Simulation summary

## AlN (P63mc), ordered alloy with Zn on 1 of 8 Al sites, wurtzite structure, neutral Al7ZnN8 cell of symmetry P3m1, in tension along [0001], other stresses relaxed
r²SCAN results
length of the most stretched Al–N bond at 12.5% tensile strain: 2.167 Å
length of the most stretched Al–N bond at 15% tensile strain: 2.342 Å
length of the most stretched Al–N bond at 15.6% tensile strain: 2.415 Å
length of the most stretched Al–N bond at 15.9% tensile strain: 2.539 Å